DFT results

Within the study of adsorption in HSE06+D4 (starting from r2SCAN's structures), the (110) face of GaP (slab: large) is found to have a H2O adsorption energy (HSE06+D4) of -1.05 eV. Within the study of adsorption in HSE06+D4 (starting from r2SCAN+rVV10's structures), the (10-11) face of Cu2FeS8Sn3 [R-3m] (slab: large) is found to have a H2O adsorption energy (HSE06+D4) of -0.49 eV.